With optB88-vdW, we obtain for hexagonal TiWS$_{2}$Te$_{2}$ (P$\bar{6}$m2) (+2% [11$\bar{2}$0] uniaxial strain, lateral dimensions fixed) (remark: doubtful: the cells may be in different spin or electronic states, so their differences needn't come from the stated change) a net spin moment of 0.03 μB/atom.
Calculations on tetragonal Sc$_{3}$Co$_{2}$Zn (P4/mmm) with DFT-LDA yield a net spin moment of 0.00 μB/atom.
Calculations on ScFePt2 (C2/m) with r2SCAN+rVV10 yield a net spin moment of 0.70 μB/atom.
Calculations on 1T-VSe$_{2}$ (P$\bar{3}$m1) with rVV10 yield a net spin moment of 0.26 μB/atom.
Calculations on triclinic CuGeF$_{6}$ (P$\bar{1}$) (-1.5% equibiaxial strain in (001), other strain components zero) with WC yield a net spin moment of 0.12 μB/atom.
Calculations on tetragonal Fe$_{2}$CoPtNi$_{2}$ (P4mm) (-1.6% isotropic strain within the (110) plane) with PBEsol+SOC yield a net spin moment of 1.44 μB/atom.
Calculations on tetragonal Y$_{4}$Ti$_{4}$Pb$_{3}$Ge (I4mm) with HSE yield a net spin moment of 0.22 μB/atom.
Calculations on cubic CoNiZnSi (F$\bar{4}$3m) with HSE (remark: doubtful) yield a net spin moment of 0.39 μB/atom.
Calculations on trigonal Fe$_{7}$Al$_{2}$ (P$\bar{3}$m1) (+3.6% isotropic strain within the (0001) plane) with HSE yield a net spin moment of 2.19 μB/atom.
With LAK, we obtain for L12 Fe3Ga (Pm-3m) (+1% biaxial strain in the (001) plane) a net spin moment of 1.96 μB/atom.
Calculations on hexagonal MnSe$_{2}$ (P6$_{3}$/mmc) with rVV10 (remark: not the ground state; doubtful: it relaxed to a cell whose proportions differ from the given one's by over 8%) yield a net spin moment of 0.39 μB/atom. When MnSe2 (P-3m1) is measured, the saturation moment per atom is 1.3 μB (monolayer, film, approximate, MBE-grown on GaSe-seeded GaAs).
Calculations on orthorhombic Ta$_{2}$AlCo$_{5}$ (C222) (uniaxial strain ∥ [100]: -1.2%) with optB86b-vdW yield a net spin moment of 0.22 μB/atom.